DFT results

Task: estimate the r2SCAN result for orthorhombic Ir₃Na₂O₉ in Cmcm.
Answer: bulk modulus B0 79 GPa

Task: estimate the PBEsol result for hexagonal BeNi₂V in P6₃/mmc.
Answer: bulk modulus B0 202 GPa

Q: What does r2SCAN give for rhombohedral Sr₃As₂O₆ in R3̄?
A: The bulk modulus B0 is 76 GPa.

Task: estimate the r2SCAN result for tetragonal Cu₃NaS₂ in I4̄2d.
Answer: bulk modulus B0 36 GPa

Q: What does r2SCAN give for Ca3Al2O6 in I4/mmm?
A: The bulk modulus B0 is 150 GPa.

Task: estimate the r2SCAN result for Fe5Ge2B in I4/mcm.
Answer: bulk modulus B0 137 GPa

Q: What does r²SCAN+rVV10 give for orthorhombic Hg₂AgBS₄ in Pmn2₁?
A: The bulk modulus B0 is 71 GPa.

Q: What does r2SCAN give for monoclinic MoZr₅N₆ in C2/m?
A: The bulk modulus B0 is 270 GPa.

Q: What does r²SCAN+rVV10 give for AgBe6Au11O24 in C2/m?
A: The bulk modulus B0 is 141 GPa.

Q: What does r2SCAN give for tetragonal Mo₄Ti₁₂N₁₅ in I4/mmm?
A: The bulk modulus B0 is 308 GPa.

Task: estimate the r2SCAN result for black dioptase (copper metasilicate) in R3̄.
Answer: bulk modulus B0 89 GPa

Task: estimate the r2SCAN result for rhombohedral Al₁₂Mn₅Eu₂ in R3̄m.
Answer: bulk modulus B0 81 GPa

Q: What does r2SCAN give for cubic In₇Pd₁₆Th₆ in Fm3̄m?
A: The bulk modulus B0 is 120 GPa.

As measured, YbTe (Fm-3m) has a bulk modulus of 46 GPa.
Q: What does r²SCAN+rVV10 give for rock salt ytterbium monotelluride?
A: The bulk modulus B0 is 45 GPa.

Task: estimate the r2SCAN result for cubic B₃AsO₆ in Pa3̄.
Answer: bulk modulus B0 14 GPa

In experiments on V2O5 (Pmmn), the bulk modulus is 50 GPa.
Q: What does r²SCAN+U+rVV10 give for V2O5 in P4/n?
A: The bulk modulus B0 is 40 GPa.